DFT results

Calculations on SrCd2As2O8 (R-3) with r²SCAN yield a mean electronic relative permittivity of 3.676, a long-wavelength refractive index (mean over directions) of 1.917 and a birefringence (extraordinary less ordinary index) of -0.001.